At the r2SCAN level, Y2HoCs3Se6 (space group C2/m) (remark: doubtful: it includes the strain energy of another functional's geometry) shows a formation enthalpy of -2.04 eV per atom. According to HISS, a (100) film of HfRhSi (t ≈ 13 Å, outermost Hf atoms replaced with Nb) (remark: doubtful) has a workfunction of 3.68 eV. According to r²SCAN+rVV10, the neutral bismuth vacancy (next to 3 Se and 3 Te) in Bi2Sb4Se3Te6 (space group #156) (45-atom simulation cell) has a calculated energy of the lowest unoccupied state relative to the highest occupied state of 0.000 eV. At the r²SCAN+D3(BJ)-ATM level, O substituting for S in Cu3AsS4 (space group I-42m) (1 in 16) (remark: doubtful: it includes the strain energy of another functional's geometry) shows a ΔE_sub of -0.47 eV.